Calculated properties

At the r2SCAN+rVV10 level, AgV2F12 (space group P-1) shows a ⟨V_Bader⟩(Ag) of 14.8 Å^3, a ⟨V_Bader⟩(V) of 5.8 Å^3 and a ⟨V_Bader⟩(F) of 13.8 Å^3.
At the r2SCAN+U level, Co2AsO4Cl (space group #11) shows a ⟨V_Bader⟩(Co) of 9.7 Å^3, a ⟨V_Bader⟩(As) of 7.8 Å^3, a ⟨V_Bader⟩(O) of 14.9 Å^3 and a ⟨V_Bader⟩(Cl) of 25.3 Å^3.